Simulation summary

Compound	System	Functional	Mean length of its Si-Si bonds to the surface (before the kick) [Å]
Si(100)-(2×1), with one H on each dimer atom	recoil ejection of Si from the surface, kick along the outward normal to the Si atom, which has 4 Si-Si bonds to the surface and lies 2.61 Å below the highest atom, 1.18 nm² cell at 0 K	DFT (r2SCAN)	2.36